Within HSE06 ΔSCF on r2SCAN+rVV10 geometries, a surface O atom (bonded to Zn, and to Si of the adsorbate; accepting an H bond from O; 0.6 Å above the adsorbate-free surface's top heavy atom) beside reacted SiHCl3 (split into Cl2HSi (on O) and Cl (on Zn)) on hydroxylated wurtzite ZnO(0001), with 5.6 bridging OH per nm² (coverage 0.92 per nm²) (remark: its lab check passed, but had no case like this; the slab has an unscreened polarization field; the slab's own field lowers the top's lines by roughly 0.2 eV against the substrate's; other products may be lower) is found to have an EB(O 1s) (adsorbate-free surface E_vac = 0, calibrated to one experimental line) of 534.09 eV and an O 1s binding energy shift relative to the substrate peak of 0.98 eV. The etch step (*Ge)2(*GeCl)GeCl + Cl2(g) → (*Ge)(*GeCl)GeCl2 + *GeCl (Cl2 breaking the Ge-Ge back bond) on Ge(100)-(2×1) passivated with one Cl per dimer atom (two per dimer) (1.28 nm² cell) was studied in HSE06-D3(BJ)//r2SCAN+rVV10 (remark: r2SCAN+rVV10 missed its lab check on barriers; a lower path may exist; its electronic state is in doubt), where its activation energy from the adsorbed state equals 1.65 eV, its transition-state energy vs. reactants at infinite separation equals 1.45 eV, its reverse activation energy equals 2.85 eV and its effective barrier, defined as the largest rise from any state to a later state equals 1.65 eV. Within DFT-HSE06, Tc on Zr's site in monoclinic ZrO2 (P21/c) (net spin 2 μB at charge +1 and 3 μB at charge 0) is found to have a configuration-coordinate difference ΔQ between the q = +1 and q = 0 equilibrium geometries of 3.57 amu^½ Å and a maximum atomic displacement between charge states +1 and 0 of 0.41 Å. Within r2SCAN ΔSCF on r2SCAN+rVV10 geometries, a C atom (in C4F3; bonded to 2 C, and to N of the surface) of reacted hexafluorobutadiene (split into 3 × F (on Al) and C4F3 (on Al and N)) on bare AlN (10-10) substrate (coverage 1.08 per nm²) (remark: its lab check passed, but had no case like this; other products may be lower; less sure, as electrons probably drifted into a level that the hole pulls down) is found to have an EB(C 1s) (adsorbate-free surface E_vac = 0, calibrated to one experimental line) of 291.36 eV. Within DFT-HSE06, a Ge dangling bond (backed by three Ge) near the interface of HfO2 on Ge(001) (0.6 Å into the Ge from interface 1, the upper (001) face of Ge against HfO2, total charge 0, reaction: Ge-H → H in one of that atom's back bonds) (remark: one path at one site in one model; the bonds that change differ from those named; not checked against measurements) is found to have a reverse activation energy of 0.14 eV. The reaction N-H* + InMe3 → N-InMe2* + CH4 (first ligand exchange) on θ-TaN(0001) terminated by a full layer of NH at the sites of the next N layer (0.89 nm² cell) was studied in RPBE//r2SCAN+rVV10 (remark: not checked against measurements; its electronic state is in doubt), where its adsorption energy before reaction (negative if bound) equals 0.53 eV and its ΔE_rxn from the separated reactants to the separated products equals -0.22 eV. The band of the antisymmetric deformation of CH3 bonded to N (mixed with the umbrella of CH3 bonded to N; the higher in wavenumber of 2 such; 15 modes per cell) at the reacting site after the step Ti(NMe2)4 → Ti(NMe2)3* + NMe2* on Ru(0001) with 0.25 ML of O in hcp hollows, (2×2) (1.0 nm² cell) was studied in rev-vdW-DF2 (remark: such values missed their lab check in r2SCAN+rVV10; the product may have lower forms), where its intensity-weighted average harmonic wavenumber equals 1431 cm⁻¹. An O atom (bonded to 3 In and 1 Zn; 3.49 Å from the defect) at interstitial H (charge +1; as a hydroxyl; nearest metals Zn at 2.5 Å, In at 2.8 Å, In at 2.9 Å, In at 2.9 Å and In at 3.0 Å) in a-InGaZnO (In:Ga:Zn = 10:1:1) was studied in DFT-r2SCAN (remark: such values missed their lab check; a learned potential made the glass), where its oxygen-17 quadrupolar coupling C_Q equals 3.28 MHz and its η (EFG) equals 0.71. Within r2SCAN+rVV10//rev-vdW-DF2, SiH3SiH2SiH2 adsorbed on Si-terminated PtSi(011) (axes b < a < c) precovered with 3.8 CH3 per nm² (1.58 nm² cell) (remark: the same calculation in rev-vdW-DF2 missed its lab check on clean surfaces) is found to have an energy of formation from SiH4(g) and H2(g) of -1.18 eV and an adsorption energy relative to that on the clean surface (positive = destabilized) of 0.02 eV. The Te_Si-Se_Si associate in c-Si (charge +1, spin 1/2, about C3v symmetry, nucleus: Se with 3 Si at 2.41 to 2.42 Å, part of the defect, 2.41 Å from the atom with the most spin) was studied in r2SCAN on HSE06 geometries (remark: probably depends on the cell's size; sensitive to the k-mesh), where its site spin magnetisation (Voronoi-cell integration) equals 0.022 electrons. Mg_ad on free-standing ML 2H-MoSe2 was studied in r2SCAN+rVV10 (remark: not checked against measurements), where its binding energy of the free neutral atom to the sheet (positive if bound) equals 0.43 eV. Within r2SCAN+rVV10, ZrO2 in the antipolar Pbca phase with Mg substituting on 3.12% of cation sites and O-site vacancies on 1.56% (compensating) plus 1.56% (uncompensated) of O sites (stress-free, one quasi-random Zr31MgO62 cell) (remark: not checked against measurements) is found to have a smallest of the three pseudocubic lattice parameters of 5.029 Å, a pseudocubic lattice parameter bpc, with apc ≤ bpc ≤ cpc of 5.086 Å and a longest pseudocubic lattice parameter of 5.247 Å. a complex of a Ga vacancy and added H near the a-HfO2/a-InGaZnO4 heterointerface (1.0 Å into the amorphous InGaZnO4 from interface 1) was studied in DFT-r2SCAN (remark: one site in one model; includes a wider rearrangement of the stack; an unsure charge correction; a broken-symmetry spin state; not checked against measurements), where its dissociation energy for release of a free H atom, defect charge q = +4 in both initial and final states equals 4.83 eV and its binding energy with respect to atomic H (positive = exothermic binding) at EF = EV of amorphous InGaZnO4 equals 4.83 eV. Within DD-PBE0 on HSE06 geometries, In on C's site in C (Fd-3m) (charge 0, spin 1/2, about C3v symmetry, nucleus: C with 4 C at 1.49 to 1.56 Å, 1.49 Å from the atom with the most spin, mean of 3 alike) is found to have an isotropic ¹³C hyperfine coupling constant of -15.7 MHz, a dipolar ¹³C hyperfine coupling constant T (A∥ = a_iso + 2T) of 2.36 MHz and a site spin magnetisation (Voronoi-cell integration) of 0.008 electrons. An O atom (bonded to 1 Si at 1.62 Å and 2 Al at 1.81 to 2.09 Å; 3.1 Å from the defect's centre; 3.1 Å into the amorphous Al2SiO5 from the interface at the Ga face (0001) of GaN) at a Ga dangling bond (backed by three N) with added OH (charge 0; 0.2 Å into the amorphous Al2SiO5 from the interface at the Ga face (0001) of GaN) in a stack of Al2SiO5 on (0001) GaN was studied in r2SCAN ΔSCF on HSE06 geometries (remark: atoms' shifts narrowly missed their lab check; one small model of the interface), where its defect-induced shift in the O 1s binding energy of the same atom equals 0.46 eV. the reaction Cu(P(CH3)3)(Cp)* → Cu(P(CH3)3)* + (Cp)* on Al-terminated θ-CuAl2(001) precovered with 3.3 (Cp) per nm² (1.83 nm² cell) was studied in harmonic transition-state theory on RPBE//rev-vdW-DF2 (remark: the barrier may be far too high, as the path may not begin at the reactant's lowest pose; the surface itself rearranges; the layer rearranges into a higher form than its reference, and a lower one may exist; the search may have missed a lower arrangement of the layer; any barrier to entering the layer is left out; may be too fast, as any rise to the separated fragments isn't counted), where its log10(reaction probability per collision from the gas) at 300 °C, site blocking by the layer ignored equals -27.7.